First-principles data

stepped Cu(100) with a single Cu adatom and a close-packed step having Al at every second edge position
functional: transition-state theory on r2SCAN+rVV10
remark: this method missed its lab check on barriers; the added element's arrangement is assumed
hop frequency per pathway on the terrace at 25 °C: 89 s⁻¹
hop frequency per pathway on the terrace at 100 °C: 12000 s⁻¹
hop frequency per pathway on the terrace at 250 °C: 3.2e+06 s⁻¹
hop frequency per pathway on the terrace at 400 °C: 7.2e+07 s⁻¹